At the DFT (r2SCAN) level, W substituting for Ti at the coincidence interface of C54 TiSi2(001) with bcc Ta(110) (substituting for Ti 3.4 Å from the interface plane, one solute atom per 1.18 nm², matched at 6:15 surface cells, rotated by 10.7°, Ta strained by 1.6% and 0.2%, with a the shortest axis and c the longest) (remark: not checked against measurements; an idealized interface, with no sites tried inside the Ta) shows a ΔE_seg from a substitutional site in bulk TiSi2 (negative = attractive) of 0.06 eV. At the DFT (r2SCAN) level, Ru substituting for Si at the (113) twin boundary in C54 TiSi2 (substituting for Si 1.8 Å from the boundary plane, one solute atom per 0.72 nm², with a the shortest axis and c the longest) (remark: not checked against measurements) shows a ΔE_seg from a substitutional site in bulk TiSi2 (negative = attractive) of -1.09 eV.